With r2SCAN meta-GGA, we obtain for the (100) surface of Fe3Pt2Ni [C2/m] (12.8 Å film) a mean distance to the nearest neighbour of 2.534 Å, a distance between the film's outermost nuclei of 10.70 Å and a shortest distance between two atoms of 2.501 Å.